DFT results

pseudobrookite-type dialuminium titanium pentaoxide
functional: DFT (r2SCAN)
calculated band gap Eg: 3.47 eV

LaSc3S4 (space group Pm-3m), (001) plane strained biaxially by +0.75%
functional: hybrid DFT (HSE06)
remark: without LO-TO splitting
highest Γ-point phonon frequency: 389 cm⁻¹